First-principles data

Ca9Sb2(BO3)3As (space group P6_3/mcm, No. 193), N-for-O substitution by r2SCAN, against HSE06's band edges → dopant acceptor level above the VBM 0.66 eV, min(E_T − E_V, E_C − E_T) for the deepest defect level 0.66 eV
ZnInS2Cl (space group I-4, No. 82), Li-for-Zn substitution by r2SCAN, against HSE06's band edges → dopant acceptor level above the VBM 0.69 eV, min(E_T − E_V, E_C − E_T) for the deepest defect level 0.69 eV
AlSiCN (space group P3m1), Be on Al's site by r2SCAN+rVV10, against HSE06's band edges → dopant acceptor level above the VBM 0.81 eV, min(E_T − E_V, E_C − E_T) for the deepest defect level 0.81 eV
sulvanite-type Cu3TaS4, Hf-for-Ta substitution by r2SCAN, against HSE06's band edges → dopant acceptor level above the VBM 0.15 eV, min(E_T − E_V, E_C − E_T) for the deepest defect level 0.15 eV
half-Heusler LiMgAs, Ge-for-As substitution by r2SCAN+rVV10, against HSE06's band edges → dopant acceptor level above the VBM 0.75 eV, min(E_T − E_V, E_C − E_T) for the deepest defect level 0.75 eV
Ge3I4Br2 (space group Fdd2, No. 43), Te-for-I substitution by r2SCAN+rVV10, against HSE06's band edges → dopant acceptor level above the VBM 0.47 eV, min(E_T − E_V, E_C − E_T) for the deepest defect level 0.47 eV
Cs2MgZn2Te4 (space group Ibam), Cu on Zn's site by r2SCAN, against HSE06's band edges → dopant acceptor level above the VBM 1.30 eV, min(E_T − E_V, E_C − E_T) for the deepest defect level 1.30 eV
Zn2GaVN4 (space group Pbca), C on N's site by r2SCAN, against HSE06's band edges → dopant acceptor level above the VBM 0.84 eV, min(E_T − E_V, E_C − E_T) for the deepest defect level 0.84 eV
CsDyZnSe3 (space group Cmcm, No. 63), As-for-Se substitution by r2SCAN, against HSE06's band edges (remark: 4f levels left out) → dopant acceptor level above the VBM 0.93 eV, min(E_T − E_V, E_C − E_T) for the deepest defect level 0.93 eV
NaScS2 (space group R-3m), P on S's site by r2SCAN+rVV10, against HSE06's band edges → dopant acceptor level above the VBM 0.98 eV, min(E_T − E_V, E_C − E_T) for the deepest defect level 0.98 eV
Ca4PBr5 (space group C2/m, No. 12), Na-for-Ca substitution by r2SCAN+rVV10, against HSE06's band edges → dopant acceptor level above the VBM 0.75 eV, min(E_T − E_V, E_C − E_T) for the deepest defect level 0.75 eV
RbKSn2O3 (space group R-3m, No. 166), In-for-Sn substitution by r2SCAN, against HSE06's band edges → dopant acceptor level above the VBM 0.42 eV, min(E_T − E_V, E_C − E_T) for the deepest defect level 0.42 eV